Within HSE06 (partly with r2SCAN force constants) + T-matrix, Li_In in cubic InP in #216 (charge state -2) (remark: not checked against measurements; the defect's scattering is probably a little low; a charged defect's resonance can depend on the cell's size; the change in the bonds probably reaches beyond the atoms calculated) is found to have a lowest-lying phonon scattering resonance frequency, phase-shift derived, sharp or broad of 3.1 THz.